{"formula": "clean W(110) surface versus an a-SiO2 surface with 4.1 OH groups per nm²", "case": "initial uptake of HfCl4 after the inhibitor diethyl disulfide (100 Pa; a full layer wherever it stays), p_precursor = 10 Pa", "xc": "transition-state theory on r2SCAN+rVV10 (no better than guessing on published processes)", "remark": "this method missed its lab check on sticking probabilities; first steps on ideal surfaces, not a film's selectivity; one patch of a glass that a learned potential made; the limits are for a further step that takes 1 s or no time; the slab has a lower form; this approach missed its lab check on selectivity; uptake on W(110) is rough", "lower bound on log10 of the ratio of uptake rates, W(110) to SiO2, at 150 °C": -11.5, "lower bound on log10 of the ratio of uptake rates, W(110) to SiO2, at 250 °C": -12.8, "lower bound on log10 of the ratio of uptake rates, W(110) to SiO2, at 350 °C": -13.5, "upper bound of log_10(r_W(110)/r_SiO2), r = uptake rate, at 150 °C": -4.6, "upper bound of log_10(r_W(110)/r_SiO2), r = uptake rate, at 250 °C": -4.6, "upper bound of log_10(r_W(110)/r_SiO2), r = uptake rate, at 350 °C": -4.5}
{"formula": "an antiparallel bilayer of PtS2 on GaS in AbbA CbA stacking", "case": "sites lettered from the bottom, anions in capitals, strained to a common lattice", "xc": "LDA", "remark": "not checked against measurements", "energy with respect to the AbbA BaC stacking configuration [meV per unit cell]": -11.25, "vertical separation between the closest atomic planes of neighboring layers [Å]": 2.727, "Δφ (electrostatic potential in vacuum, above minus below) [mV]": -277.4, "rigid-layer shear mode frequency [cm^-1]": 23.7, "out-of-plane rigid-layer mode frequency [cm^-1]": 27.6}
{"formula": "melt-quenched amorphous InGaZnO4 (quench rate 270 K/ps)", "case": "O atom (bonded to 1 In and 2 Ga at 1.84 to 2.21 Å), defect-free, melt-quenched sample 3", "xc": "LAK on r2SCAN geometries", "remark": "such values missed their lab check; a learned potential made the glass", "nuclear quadrupole coupling constant C_Q of ¹⁷O [MHz]": 6.24}
{"formula": "InP (indium(III) phosphide)", "case": "vacancy–hydrogen complex (V(In)–H(i)), ground-state structure at each charge state q", "xc": "r2SCAN", "Ω_rel for q = -2 with EF at the valence-band maximum [Å³]": -14.0, "Ω_rel for q = -2 with EF at the conduction-band minimum [Å³]": -41.4, "biaxial strain coefficient of the formation energy ((001) plane, tensile strain positive) in charge state -2, Fermi energy at the valence-band maximum [meV/%]": 54, "lowest slope of formation energy vs. tensile strain among defect orientations, uniaxial stress along [110], charge -2, Fermi level at the valence band maximum [meV/%]": 20, "maximum strain derivative of the defect formation energy over orientations, uniaxial tension along [110], charge state -2, Fermi level at the VBM [meV/%]": 34}
{"formula": "amorphous In-Ga-Zn oxide (In:Ga:Zn = 1:3:2)", "case": "O atom (bonded to 1 In and 2 Ga; 3.94 Å from the defect) at interstitial H (charge -1; as a hydroxyl; nearest metals Ga at 2.4 Å, Ga at 2.4 Å, In at 2.6 Å, In at 2.6 Å and Ga at 3.0 Å)", "xc": "r2SCAN", "remark": "not checked against measurements; a learned potential made the glass; it may ionize in a larger cell; metals trap two of the electrons, and in HSE06 such forms are almost never as stable as charge +1; without the cell's charged background, about 0.2 eV higher per unit of positive charge; with the core hole its sign may differ", "initial-state ΔBE(O 1s) vs. the O mean in the defect-free film [eV]": 0.23, "O 1s binding energy shift without final-state effects, relative to the same atom in the absence of the defect [eV]": 0.10}
{"formula": "a free-standing (001) film of 6 cation layers cut from monoclinic (P21/c) HfO2", "case": "at +1.5% biaxial strain, bare", "xc": "r2SCAN+rVV10", "remark": "not checked against measurements", "effective coordination number in cation layer 1 from the surface, averaged over both faces": 4.9, "effective coordination number in cation layer 2 from the surface, averaged over both faces": 6.3, "effective coordination number in cation layer 3 from the surface, averaged over both faces": 6.6}
{"formula": "Y_Hf–V_O pair at the 180° (100) DW in polar o-phase Hf0.5Zr0.5O2 (Pca2_1)", "case": "with the tetragonal pattern reversed and the polar layers in register, cations ordered in planes that alternate along c, charge +1, defect at (0, 0, 0) and (0.25, -0.25, -0.25) of the non-polar parent's cell, 3-fold O site, one defect per 51 Å² of wall, wall moving with oxygen crossing the cation plane", "xc": "r2SCAN+rVV10", "remark": "not checked against measurements", "ΔE‡ for motion of the undefected domain wall, same area of wall [eV]": 0.112}
{"formula": "the aqueous conversion of [Co(C3H5NO2S)(H2O)3] (octahedral, quartet, ligand bound by 1 amine N, 1 carboxyl O and 1 thiol S) to [Co(C3H5NO2S)(H2O)2] (trigonal bipyramidal, quartet, ligand bound by 1 amine N, 1 carboxyl O and 1 thiol S)", "case": "balanced by liquid water; ligand, in any protonation state: L-cysteinate", "xc": "ωB97M-V/SMD//B3LYP-D4 with no outer waters", "remark": "not checked against measurements", "standard Gibbs energy change (ΔG°, 25 °C) [kJ mol⁻¹]": 4.7}
{"formula": "GaClF2···Al(CH3)2F product complex formed by gas-phase ligand exchange between GaF3 and Al(CH3)2Cl", "case": "2S+1 = 1", "xc": "ωB97X-D3(BJ)", "d(Al–F) for the bond formed by the reaction [Å]": 1.86, "bond order (Mayer) of the Al–F bond formed on going from reactants to products": 0.55}
{"formula": "amorphous SiO2 with 4.1 OH per nm²", "case": "reaction O-H* + Ru(EtCp)2 → O-Ru(EtCp)* + EtCpH (Ru(EtCp)2 = bis(ethylcyclopentadienyl)ruthenium) at a full inhibitor layer of HCOOH (bound by HCOOH + OH* → CHO2* + H2O; 4.1 per nm²), less one molecule per cell,, 1.45 nm² cell", "xc": "HSE06-D3(BJ)//r2SCAN+rVV10", "remark": "not checked against measurements; one patch of a glass that a learned potential made; the slab has a lower form", "ΔE_rxn (separated reactants → adsorbed products) [eV]": 1.68, "reaction energy between isolated reactants and isolated products [eV]": 1.75}
{"formula": "balanced reaction 2 RuH2(PF3)4 + 9 SiH2Cl2 → Ru2Si3 + 6 SiHCl3 + 8 PF3 + 8 H2 (solid Ru2Si3, all other species gaseous)", "xc": "r2SCAN+rVV10//rev-vdW-DF2", "remark": "this method missed its lab check, putting depositions too far uphill", "reaction energy (electronic) [eV]": 2.45, "reaction free energy at 200 °C with each gas at 1 bar [eV]": -5.10, "reaction free energy at 300 °C with each gas at 1 bar [eV]": -6.50, "reaction free energy at 400 °C with each gas at 1 bar [eV]": -7.89}
{"formula": "amorphous Si3N4 surface with 4.3 NH2 nm⁻² and 4.3 NH nm⁻²", "case": "reaction N-H* + Ru(tmm)(CO)3 → N-Ru(CO)3(tmm·H)* (Ru(tmm)(CO)3 = tricarbonyl(trimethylenemethane)ruthenium) at a full inhibitor layer of HCOOH (bound by HCOOH + NH2* → CHO2* + NH3; 4.3 per nm²), less one molecule per cell,, lateral cell area 1.16 nm², under 10 Pa of gas", "xc": "transition-state theory on r2SCAN+rVV10", "remark": "not checked against measurements; from a constrained structure, not a true saddle; its edge-sharing tetrahedra may be unusually reactive; one patch of a glass that a learned potential made; the product can fall back, so it assumes a further step that takes 1 s; the slab has a lower form; the true top may be higher; with estimated vibrations", "log10 of the site-normalized net reaction rate in s⁻¹ at 150 °C, with competing channels neglected": -13.1, "log10 of the site-normalized net reaction rate in s⁻¹ at 250 °C, with competing channels neglected": -13.2, "log10 of the site-normalized net reaction rate in s⁻¹ at 350 °C, with competing channels neglected": -13.3}
{"formula": "a 2-atom Mn cluster on monolayer MoS2", "case": "unreacted with the surface", "xc": "HSE06+D3(BJ)//r2SCAN+rVV10", "remark": "the same calculation in r2SCAN+rVV10 missed its lab check; rests on an intact structure that is metastable against reacting with the surface", "energy of the heaped or upright form less the flat-lying form [eV]": 0.74}
{"formula": "MoP4 (molybdenum tetraphosphide)", "sg": "C2/c, #15", "case": "r2SCAN-relaxed structure, a < c < b", "xc": "r2SCAN + Boltzmann transport with a constant mean free path", "remark": "not checked against measurements; its Fermi surface is small, so slight doping could change this greatly", "transverse orbital magnetoresistance Δρ/ρ at Bλ = 100 T nm (averaged over three axes) [%]": 3.4, "transverse orbital magnetoresistance Δρ/ρ at Bλ = 1000 T nm (averaged over three axes) [%]": 170, "three-axis-averaged longitudinal orbital magnetoresistance at Bλ = 100 T·nm [%]": 0.73, "three-axis-averaged longitudinal orbital magnetoresistance at Bλ = 1000 T·nm [%]": 8.6}
{"formula": "polar orthorhombic (Pca21) Hf0.5Zr0.5O2 with Ti on 6.25% of the cation sites", "case": "(111) film, -3% biaxial strain, Hf15Zr15Ti2O64 SQS cell, homogeneous polarization switching via the tetragonal phase", "xc": "LDA", "remark": "not checked against measurements", "barrier height for polarization switching [meV per formula unit]": 32.8, "energy of the switched state referenced to the as-built state, dopants staying on the same sites [meV per formula unit]": -1.4, "half the switched polarization along c [μC cm⁻²]": 63.2}
{"formula": "3C-silicon carbide", "sg": "F-43m, #216", "case": "rhodium replacing silicon (RhSi), 1E20 defects/cc, defect charge +1, free-carrier scattering off", "xc": "HSE06 (partly with r2SCAN force constants) + T-matrix and Boltzmann transport", "remark": "the same calculation in r2SCAN missed its lab check on dopants that give free carriers; from a small supercell, whose images affect the defect strongly", "mean phonon-defect scattering rate at 2 THz (mass perturbation only) [ns⁻¹]": 0.58, "mean phonon-defect scattering rate at 3 THz (mass perturbation only) [ns⁻¹]": 4.3, "mean phonon-defect scattering rate at 4 THz (mass perturbation only) [ns⁻¹]": 26, "mean phonon-defect scattering rate at 6 THz (mass perturbation only) [ns⁻¹]": 350, "mean phonon-defect scattering rate at 8 THz (mass perturbation only) [ns⁻¹]": 91, "mean phonon-defect scattering rate at 12 THz (mass perturbation only) [ns⁻¹]": 57}
{"formula": "separation of the isolated, weakly bound cluster anion SO(OH)2⁻ into S(OH)2 and O⁻", "case": "parent molecule: sulfurous acid", "xc": "ωB97M-V//ωB97X-D3(BJ)", "remark": "not checked against measurements", "energy of dissociation at 0 K [eV]": 5.32}
{"formula": "amorphous In-Ga-Zn oxide (In:Ga:Zn = 1:4:1)", "case": "Ga atom (neighbours O at 1.82, 1.87 and 1.89 Å; nearest metal Ga at 2.97 Å; 1.66 Å from the defect) with the most spin in its sphere at an O vacancy (charge +1; the missing O was bonded to 3 Ga and 1 Zn; nearest metals Ga at 1.7 Å, Ga at 2.0 Å, Ga at 2.4 Å, Zn at 2.6 Å and Ga at 3.6 Å)", "xc": "r2SCAN", "remark": "not checked against measurements; a learned potential made the glass; this method's Ga and In couplings were 30 to 70% too small in two measured radicals; the isotropic part lacks core polarization; this form is never the stable one in HSE06", "isotropic component of the ⁶⁹Ga hyperfine coupling tensor [MHz]": 1771, "principal ⁶⁹Ga hyperfine coupling constant of smallest magnitude [MHz]": 1702, "⁶⁹Ga hyperfine tensor eigenvalue of second-largest magnitude [MHz]": 1708, "largest-magnitude ⁶⁹Ga A-tensor principal component [MHz]": 1903}
{"formula": "gas-phase reaction Pb(NH2)4 → Pb(NH2)3 + NH2", "xc": "r2SCAN-D4//PBE0-D3(BJ)", "remark": "not checked against measurements", "bond dissociation enthalpy (BDE) at 298 K [kJ mol⁻¹]": 161.9}
{"formula": "Mo(NtBu)2(NMe2)2 adsorbed on Si(100)-(2×1), with one H on each dimer atom", "case": "not dissociated, surface concentration 0.42E14 cm-2", "xc": "RPBE-D3//r2SCAN+rVV10", "remark": "not checked against measurements", "adsorption energy, negative when adsorption is favourable [eV]": -0.63}
{"formula": "monoclinic gallium(III) oxide", "case": "sodium replacing gallium (NaGa), 4i lattice site, nearest-neighbour shell of 6 O atoms, mean separation 1.99 Å", "xc": "HSE06", "zero-phonon transition energy for electron capture by the q = -1 defect [eV]": 2.78, "reorganization energy for electron capture by the q = -1 defect [eV]": 1.23, "mean phonon energy Eph for capture of an electron by the -1 charge state [meV]": 54, "lower bound to the Huang-Rhys S factor for electron capture at a centre in charge state -1": 23.0, "classical activation energy for non-radiative electron capture by a centre of charge -1 [eV]": 0.49, "peak emission energy Eem for electron capture at charge -1 (if radiative) [eV]": 1.55}
{"formula": "AsH3 adsorbed on Ru(0001), with a quarter layer of O in hcp hollows (2×2)", "case": "coverage 0.99 per nm², intact", "xc": "r2SCAN+rVV10", "remark": "not checked against measurements; at best metastable, as a reacted form is lower in r2SCAN+rVV10", "adsorption energy, negative when adsorption is favourable [eV]": -1.64}
{"formula": "layer of CHC adsorbed on the silicon-terminated (210) face of TiSi (indexed with b < c < a)", "case": "supercell area of 0.97 nm²", "xc": "rev-vdW-DF2", "remark": "not checked against measurements", "integral formation energy per adsorbate at 1.0 nm⁻², CH4(g)/H2(g) references [eV]": 2.77, "integral formation energy per adsorbate at 2.1 nm⁻², CH4(g)/H2(g) references [eV]": 2.77, "integral formation energy per adsorbate at 3.1 nm⁻², CH4(g)/H2(g) references [eV]": 2.76, "integral formation energy per adsorbate at 4.1 nm⁻², CH4(g)/H2(g) references [eV]": 2.77}
{"formula": "Ru + I system (two neutral atoms in free space)", "case": "lowest electronic state found, unrestricted calculation", "xc": "scalar-relativistic r2SCAN", "expectation value of S² at a separation of 0.35 Å": 3.77, "expectation value of S² at a separation of 0.4 Å": 3.76, "expectation value of S² at a separation of 0.45 Å": 3.76, "expectation value of S² at a separation of 0.5 Å": 1.75, "expectation value of S² at a separation of 0.6 Å": 0.75, "expectation value of S² at a separation of 0.7 Å": 3.77}